1. monoclinic SrCaAu2In2 (C2/m, No. 12): r2SCAN DOS within ~0.4 eV of EF 0.517 states/eV per atom